With RPBE//rev-vdW-DF2, we obtain for the reaction AlH3(N(CH3)3)* → AlH2(N(CH3)3)* + H* on Al/Sc-terminated Al3Sc(111) precovered with 10.3 Sc per nm² (1.16 nm² surface supercell) (remark: it may split as it lands; the saddle has no imaginary mode on a rigid slab) a forward activation barrier from the adsorbed reactant of 0.10 eV.
Calculations on the reaction Ru(EtCp)2 → C14H17Ru* + H* (by C-H scission; Ru(EtCp)2 = bis(ethylcyclopentadienyl)ruthenium) at a full inhibitor layer of pyridine (bound by pyridine → C5H4N* + ½ H2; 4.6 per nm²) on pristine Mo(110) (1.54 nm² surface unit cell) with optB88-vdW//r2SCAN+rVV10 (remark: not checked against measurements; the inhibitors move aside, over an unknown barrier) yield a saddle-point energy relative to the isolated reactants of 1.16 eV, an E_TS − E_IS, with the adsorbed state as initial state (IS) of 2.09 eV, a ΔE_TS, inhibited minus uninhibited surface, each at its best site of 3.64 eV and a reaction energy with the products still adsorbed, referenced to the separated reactants of 0.69 eV.